DFT results

Task: estimate the hybrid DFT (HSE06) result for a neutral Mo-on-Al antisite (14-fold site) in V2Mo2Al3 in R-3m (28-atom cell, from the pure elements) (remark: doubtful: it includes the strain energy of another functional's geometry).
Answer: defect formation energy 0.68 eV